{"compound": "the reaction Me-amd* + H2O* → HMe-amd* + OH* on Cu(111)", "system": "HMe-amd: N,N'-dimethylacetamidine, Me-amd: N,N'-dimethylacetamidinate", "method": "harmonic transition-state theory on optB88-vdW//rev-vdW-DF2", "remark": "the same calculation in rev-vdW-DF2 missed its lab check on barriers", "log10 of the forward rate constant in s⁻¹ at 200 °C, per site at unit coverages": 10.2, "log10 of the forward rate constant in s⁻¹ at 300 °C, per site at unit coverages": 10.2, "log10 of the forward rate constant in s⁻¹ at 400 °C, per site at unit coverages": 10.2, "log10 of the reverse rate coefficient in s⁻¹ per surface site at 300 °C, for unit coverages of the reacting species": 11.5}
{"compound": "low-density non-crystalline InGaZnO4 (mass density 5.53 g/cm³)", "system": "In atom (with a share of the trapped electrons; neighbours O at 2.07, 2.15, 2.25 and 2.50 Å; nearest metal In at 2.86 Å; 2.55 Å from the defect) at interstitial H (charge -1; as a hydroxyl; nearest metals Zn at 2.5 Å, Zn at 2.5 Å, In at 2.6 Å, Ga at 2.7 Å and Ga at 2.9 Å)", "method": "LAK on r²SCAN geometries", "remark": "such values missed their lab check, which had only other elements; a learned potential made the glass; metals trap two of the electrons, and in HSE06 such forms are almost never as stable as charge +1", "¹¹⁵In quadrupolar coupling constant C_Q [MHz]": -354, "quadrupolar asymmetry": 0.62}
{"compound": "methylated amorphous SiO2 (a model of SiOCH), with 2.8 Si-CH3 and 1.4 OH per nm²", "system": "reaction O-H* + Ta(NtBu)(NMe2)3 → O-Ta(NtBu)(NMe2)2* + HNMe2 (Ta(NtBu)(NMe2)3 = (tert-butylimido)tris(dimethylamido)tantalum), 1.45 nm² cell, gas at 10 Pa", "method": "transition-state theory on ωB97M-V//r²SCAN+rVV10", "remark": "not checked against measurements; an upper limit; one patch of a glass that a learned potential made; the slab may have a lower form", "Arrhenius activation energy for desorption of the gaseous product at 250 °C [eV]": 0.56, "250 °C desorption rate constant of the gaseous product, as log10(k/s⁻¹)": 12.8}
{"compound": "ligand-exchange reaction [Cu(H2O)4]⁺ + C7H6N2 → [Cu(C7H6N2)(H2O)2]⁺ + 2 H2O in aqueous solution", "system": "ligand, in any protonation state: benzimidazole", "method": "DLPNO-CCSD(T)/CBS//B3LYP-D4 plus ωB97M-V/SMD solvation with no outer waters", "remark": "the same calculation in ωB97M-V/SMD missed its lab check; the method's mean absolute error on like measurements is 9.5 log units", "base-10 logarithm of the binding constant K at 25 °C": 9.8}